* La2SnSi3Sb2 (Fmmm): PET-OMat-S (machine-learned potential) isotropic shear modulus μ (Hill approximation) 26.63 GPa, Young's modulus (Voigt–Reuss–Hill average) 69.87 GPa, highest Gamma-point phonon wavenumber of the calculated cell 195.2 cm-1, Poisson's ratio (Voigt–Reuss–Hill average) 0.312, longitudinal sound speed in the polycrystalline material 3.954 km/s, polycrystalline transverse sound velocity 2.067 km/s
* CdZn2S2Se (C222), (001)-plane biaxial strain: +1.5%: HSE06 longest Cd–neighbour distance in the first coordination sphere 2.582 angstrom, strain component in the direction normal to (001) -1.244 %
* wurtzite ZnTe, (10-10)-plane biaxial strain: +0.75%: PET-MAD-S 1.6 (machine-learned potential) strain energy E_s 0.974 meV per atom, mean biaxial stress (tension positive) 0.704 GPa
* orthorhombic RuB2, (100)-plane biaxial strain: -1%: HISS (remark: without LO-TO splitting) top zone-centre optical mode 881 cm-1